{"formula": "alpha-SnO", "sg": "P4/nmm", "case": "started as P4/nmm", "xc": "MACE-MPA-0 (machine-learned potential)", "remark": "doubtful: it includes the strain energy of another functional's geometry", "energy relative to the Cmc21 phase [meV/atom]": -121.5}